r2SCAN+U gives NbCr₂Y₄SbO₁₄ (space group P222₁) a percentage of the positive CTE contribution offset by negative-Grüneisen modes at 300 K (r2SCAN+U) of 0.00 % and a r2SCAN+U full-QHA orientation-averaged linear expansion coefficient αL(300 K) of 8.5 10⁻⁶/K.